DFT results

When RhSr2O2S2 (I4/mmm, #139) is calculated with DFT-PBE, the density of states within about 0.2 eV of the Fermi level is 0.711 states/eV per atom, the spin polarisation near the Fermi level is -51.55 % and the largest spin moment on one atom is 0.607 μB.
When PtSeTe (P3m1, #156) (under 0.5 GPa) is calculated with DFT-PBE, the density of states within about 0.2 eV of the Fermi level is 0.334 states/eV per atom and the mean Fermi velocity is 5.239 10⁵ m/s.
We ran LAK on CdZr (P4/nmm, #129) and found that its density of states within about 0.2 eV of the Fermi level is 0.572 states/eV per atom and its mean Fermi velocity is 4.649 10⁵ m/s.
When TiTaSe4 (P-6m2, #187) is calculated with PBE+D3(BJ), the density of states within about 0.2 eV of the Fermi level is 0.651 states/eV per atom, the shear modulus (Hill average) is 34.06 GPa, the Young's modulus (Hill average) is 83.40 GPa, the elastic constant C11 is 151.3 GPa, the elastic constant C12 is 47.87 GPa and the elastic constant C13 is 12.03 GPa.